DFT results

formula; space group; system; theory; remark; result; lab value
orthorhombic ordered In0.2Ga0.2Al0.6P; #44; (010) plane strained biaxially by +2.4%, remaining dimensions unchanged; PBE+D4; -; "hole mass (harmonic mean over directions) 0.303 m_e; energy relative to the unstrained cell 14.44 meV/atom; mean in-plane stress, positive in tension 4.314 GPa"; -
hexagonal carbon dioxide (CO2); #180; at 9 GPa; AM05; doubtful; hole mass (harmonic mean over directions) 1.633 m_e; -
trigonal ordered Mg0.5Zn0.5Te; #156; (0001) plane strained biaxially by +2.4%, remaining dimensions unchanged; LDA; -; "hole mass (harmonic mean over directions) 0.295 m_e; energy relative to the unstrained cell 10.87 meV/atom; mean in-plane stress, positive in tension 2.266 GPa"; -
tetragonal Ti2ZrSnO8; #82; -; PBEsol; doubtful; hole mass (harmonic mean over directions) 2.795 m_e; -
hexagonal ordered Mg0.5Zn0.5O; #187; (10-10)-plane biaxial strain: -1.5%; PBEsol; -; "hole mass (harmonic mean over directions) 1.006 m_e; energy relative to the unstrained cell 2.820 meV/atom; mean in-plane stress, positive in tension -2.603 GPa"; -
monoclinic lithium magnesium germanate (Li2MgGeO4); #12; -; PBE+D3(BJ); doubtful; hole mass (harmonic mean over directions) 1.193 m_e; -
tetragonal scandium niobate (ScNbO4); #115; -; RPBE; -; hole mass (harmonic mean over directions) 1.283 m_e; -
tetragonal ordered PbZr0.5Ti0.5O3; #123; at 4.5 GPa; PBEsol; -; hole mass (harmonic mean over directions) 0.422 m_e; -
trigonal PbMg2SSe2; #164; -; LDA; -; hole mass (harmonic mean over directions) 0.330 m_e; -
Sc2InN3; P-3m1; -; PBEsol; -; hole mass (harmonic mean over directions) 0.394 m_e; -
SnSSe; -; sheet; PBEsol+SOC; -; hole mass (harmonic mean over directions) 0.315 m_e; -
trigonal Mg3SeTe2; #156; -; PBE; -; "hole mass (harmonic mean over directions) 0.453 m_e; shear modulus (Hill average) 13.50 GPa; Young's modulus (Hill average) 36.10 GPa; elastic constant C11 58.36 GPa; elastic constant C12 27.33 GPa"; -
monoclinic tantalum pentoxide (Ta2O5); #8; -; r²SCAN+rVV10; -; hole mass (harmonic mean over directions) 2.228 m_e; -
zincblende silicon carbide; -; under uniaxial strain of +1.5% in the [110] direction; r2SCAN; -; hole mass (harmonic mean over directions) 0.458 m_e; unstrained SiC (3C, F-43m): hole mass 0.45 m_e
orthorhombic ordered AlP0.5As0.5; #31; -; revPBE+D3(BJ); -; hole mass (harmonic mean over directions) 0.351 m_e; -
β-lead fluoride; -; -; GLLB-SC; doubtful; hole mass (harmonic mean over directions) 6.189 m_e; -
tetragonal Pb3HfTi2O9; #123; -; PBEsol; -; hole mass (harmonic mean over directions) 0.413 m_e; -
In2BN3; P63mc; -; PBEsol; -; hole mass (harmonic mean over directions) 0.179 m_e; -
InGaO3; R32; -1.5% biaxial strain in the (11-20) plane; PBE; doubtful; hole mass (harmonic mean over directions) 1.293 m_e; -
orthorhombic MgSiSb2; #33; -; PBE; -; hole mass (harmonic mean over directions) 0.177 m_e; -
rhombohedral LiAgCl2; #166; uniaxial ε_[0001] = -3%, ε_⊥ = 0; r²SCAN+rVV10; -; "hole mass (harmonic mean over directions) 0.999 m_e; energy relative to the unstrained cell 4.322 meV/atom; uniaxial stress, positive in tension -2.255 GPa"; -
CaPbSn2O6; Pmm2; at 2.5 GPa; LDA; doubtful; hole mass (harmonic mean over directions) 1.780 m_e; -
Ga3Al3P5As; Pmm2; +1% uniaxial strain along [100]; LAK; -; hole mass (harmonic mean over directions) 0.314 m_e; -
CsRbSnBr6; F-43m; -; PBE; doubtful; hole mass (harmonic mean over directions) 1.404 m_e; -